Simulation summary

| Compound | Symmetry | Theory | Result |
|---|---|---|---|
| Li3Mg5GeBi3 | R3m | r2SCAN+rVV10 | electron effective mass in the ab plane 0.23 mₑ; effective mass of electrons along the crystallographic c axis 0.63 mₑ |
| KIBrF | R3m | r2SCAN+rVV10 | electron effective mass in the ab plane 1.3 mₑ; effective mass of electrons along the crystallographic c axis 0.34 mₑ |
| Cd2SiTe4 | I-42m | r2SCAN+rVV10 | electron effective mass in the ab plane 0.82 mₑ; effective mass of electrons along the crystallographic c axis 0.93 mₑ |
| C18H30N4O8S2 | P-1 | r2SCAN+rVV10 | me* (2° from [100]) 1.3 mₑ; me* at 4° from c 4.5 mₑ |
| CsGd2CuS4 | Cmcm | r2SCAN+rVV10 | electron effective mass along [100] 0.37 mₑ; b-axis electron effective mass 1.2 mₑ; effective mass of electrons along the crystallographic c axis 2.2 mₑ |
| SrAuScTe3 | P21/m | r2SCAN+rVV10 | conduction-band effective mass 7° off the bc-plane normal 0.28 mₑ; b-axis electron effective mass 0.43 mₑ; me* at 7° from c 1.6 mₑ |
| Y4MgCr3O12 | P-1 | r2SCAN+U | me* at 3° from b 1.5 mₑ; conduction-band effective mass 5° off the bc-plane normal 5.5 mₑ; me* at 5° from c 39 mₑ |
| Cs2BaThSe4 | P2/m | r2SCAN+rVV10 | b-axis electron effective mass 0.43 mₑ; effective mass of electrons in the [101] direction 0.57 mₑ; me* at 4° from [10−1] 2.0 mₑ |
| C19H15ClN4O | Cc | r2SCAN+rVV10 | electron effective mass in a direction tilted 2 degrees from the perpendicular to the ab plane 4.0 mₑ; me* (2° from [100]) 6.6 mₑ; b-axis electron effective mass 7.3 mₑ |
| C10H18N2O3 | P21 | r2SCAN+rVV10 | b-axis electron effective mass 12 mₑ; electron effective mass along [100] 20 mₑ |
| Na3Fe2SnO6 | C2 | r2SCAN+U | b-axis electron effective mass 10 mₑ; electron effective mass along [100] 28 mₑ |
| C4H4Li2O6 | Cc | r2SCAN+rVV10 | b-axis electron effective mass 2.6 mₑ; effective mass of electrons along the crystallographic c axis 4.0 mₑ; electron effective mass m* parallel to the reciprocal axis a* 16 mₑ |
| UHSe2 | R3m | r2SCAN+rVV10 | electron effective mass in the ab plane 5.1 mₑ |
| Cs3LaNd2Se6 | C2/m | r2SCAN+rVV10 | b-axis electron effective mass 0.48 mₑ; electron effective mass along [100] 0.49 mₑ; conduction-band effective mass normal to the (001) plane 0.61 mₑ |
| Nd2Mn3Sb4S12 | P-1 | r2SCAN | me* (9° from [100]) 0.45 mₑ; me* at 20° from [01−1] 0.69 mₑ; me* at 11° from [111] 0.91 mₑ |
| Na2YSbTe4 | P2/m | r2SCAN+rVV10 | b-axis electron effective mass 0.14 mₑ; me* (2° from [100]) 0.30 mₑ; electron effective mass in a direction tilted 2 degrees from the perpendicular to the ab plane 0.47 mₑ |
| SrAgCdF6 | C2 | r2SCAN | me* at 8° from [101] 8.4 mₑ; b-axis electron effective mass 25 mₑ |
| FrAlSe2 | C2/c | r2SCAN+rVV10 | electron effective mass in a direction tilted 8 degrees from the perpendicular to the ab plane 0.22 mₑ; me* (8° from [100]) 0.26 mₑ; b-axis electron effective mass 0.29 mₑ |
| fredrikssonite (Mg2MnO2(BO3)) | - | r2SCAN+U | effective mass of electrons along the crystallographic c axis 1.0 mₑ; electron effective mass along [100] 4.7 mₑ |
| BaLa2Sc2O7 | P42/mnm | r2SCAN | electron effective mass in the ab plane 0.66 mₑ; effective mass of electrons along the crystallographic c axis 6.8 mₑ |
| La2YRhO6 | P21/c | r2SCAN | electron effective mass in a direction tilted 3 degrees from the perpendicular to the ab plane 0.69 mₑ; effective mass of electrons in the plane perpendicular to that direction 2.0 mₑ |
| K2B12F12·4H2O | P-1 | r2SCAN | me* at 4° from [111] 0.70 mₑ; me* at 12° from [1−10] 0.85 mₑ; me* at 16° from [11−1] 0.93 mₑ |
| Na3H2F | P-3m1 | r2SCAN | electron effective mass in the ab plane 0.74 mₑ; effective mass of electrons along the crystallographic c axis 0.34 mₑ |
| Tl4TeBr2 | I-42d | r2SCAN+rVV10 | electron effective mass in the ab plane 0.27 mₑ; effective mass of electrons along the crystallographic c axis 0.33 mₑ |